According to r2SCAN, Sr2Pd2Al (space group Fdd2) has an rms electron speed at EF of 0.30 ×10⁶ m/s, an electron–phonon coupling-weighted log-average phonon energy ħω_log of 12 meV, a coupling-weighted RMS phonon energy of 15 meV, an EPC constant λ × second moment of the phonon energy ⟨ω²⟩ of 98 meV², a median phonon energy weighted by α²F(ω)/ω of 11 meV and an energy of the highest-frequency phonon mode of 38 meV. According to r2SCAN, Ba2Ga7Sn (space group P-4m2) has an rms electron speed at EF of 1.00 ×10⁶ m/s, an electron–phonon coupling-weighted log-average phonon energy ħω_log of 12 meV, a coupling-weighted RMS phonon energy of 14 meV, an EPC constant λ × second moment of the phonon energy ⟨ω²⟩ of 78 meV², a median phonon energy weighted by α²F(ω)/ω of 12 meV and an energy of the highest-frequency phonon mode of 25 meV. According to r2SCAN, TmCuAl (space group P-62m) has an rms electron speed at EF of 0.47 ×10⁶ m/s, an electron–phonon coupling-weighted log-average phonon energy ħω_log of 14 meV, a coupling-weighted RMS phonon energy of 19 meV, an EPC constant λ × second moment of the phonon energy ⟨ω²⟩ of 140 meV², a median phonon energy weighted by α²F(ω)/ω of 12 meV and an energy of the highest-frequency phonon mode of 40 meV. At the PBEsol + SOC level, Y2Ni2Sn (space group Immm) shows an rms electron speed at EF of 0.38 ×10⁶ m/s, an electron–phonon coupling-weighted log-average phonon energy ħω_log of 13 meV, a coupling-weighted RMS phonon energy of 15 meV, an EPC constant λ × second moment of the phonon energy ⟨ω²⟩ of 86 meV², a median phonon energy weighted by α²F(ω)/ω of 14 meV and an energy of the highest-frequency phonon mode of 28 meV. At the r2SCAN level, Ti8AlC4 (space group I4/m) shows an rms electron speed at EF of 0.25 ×10⁶ m/s, an electron–phonon coupling-weighted log-average phonon energy ħω_log of 31 meV, a coupling-weighted RMS phonon energy of 39 meV, an EPC constant λ × second moment of the phonon energy ⟨ω²⟩ of 550 meV², a median phonon energy weighted by α²F(ω)/ω of 30 meV and an energy of the highest-frequency phonon mode of 84 meV. At the PBEsol + SOC level, TiTe2 (space group R-3m) shows an rms electron speed at EF of 0.48 ×10⁶ m/s, an electron–phonon coupling-weighted log-average phonon energy ħω_log of 12 meV, a coupling-weighted RMS phonon energy of 16 meV, an EPC constant λ × second moment of the phonon energy ⟨ω²⟩ of 120 meV², a median phonon energy weighted by α²F(ω)/ω of 15 meV and an energy of the highest-frequency phonon mode of 35 meV. According to r2SCAN, Ti6O (space group P-31m) has an rms electron speed at EF of 0.26 ×10⁶ m/s, an electron–phonon coupling-weighted log-average phonon energy ħω_log of 21 meV, a coupling-weighted RMS phonon energy of 24 meV, an EPC constant λ × second moment of the phonon energy ⟨ω²⟩ of 250 meV², a median phonon energy weighted by α²F(ω)/ω of 21 meV and an energy of the highest-frequency phonon mode of 63 meV. According to r2SCAN, MAX-phase Zr2InN has an rms electron speed at EF of 0.48 ×10⁶ m/s, an electron–phonon coupling-weighted log-average phonon energy ħω_log of 21 meV, a coupling-weighted RMS phonon energy of 30 meV, an EPC constant λ × second moment of the phonon energy ⟨ω²⟩ of 370 meV², a median phonon energy weighted by α²F(ω)/ω of 21 meV and an energy of the highest-frequency phonon mode of 64 meV. According to PBEsol + SOC, LaIrSi (space group P2_13) has an rms electron speed at EF of 0.33 ×10⁶ m/s, an electron–phonon coupling-weighted log-average phonon energy ħω_log of 10 meV, a coupling-weighted RMS phonon energy of 18 meV, an EPC constant λ × second moment of the phonon energy ⟨ω²⟩ of 120 meV², a median phonon energy weighted by α²F(ω)/ω of 9.3 meV and an energy of the highest-frequency phonon mode of 52 meV. At the PBEsol + SOC level, WPt2 (space group Immm) shows an rms electron speed at EF of 0.57 ×10⁶ m/s, an electron–phonon coupling-weighted log-average phonon energy ħω_log of 16 meV, a coupling-weighted RMS phonon energy of 16 meV, an EPC constant λ × second moment of the phonon energy ⟨ω²⟩ of 120 meV², a median phonon energy weighted by α²F(ω)/ω of 16 meV and an energy of the highest-frequency phonon mode of 25 meV.